monoclinic Ge1 Hf1 Si1 [C2/c, No. 15] | PBEsol | mean distance from the Hf site to its 10 nearest neighbours 2.826 Å